Simulation summary

DFT-r2SCAN predicts that ordered LaIr2As0.5P1.5 (No. 115) has a permittivity at 633 nm (ε1) of 7.1 and a permittivity at 633 nm (ε2) of 16.
DFT-r2SCAN predicts that BaC8 (No. 191) has a permittivity at 633 nm (ε1) of -4.6 and a permittivity at 633 nm (ε2) of 2.7.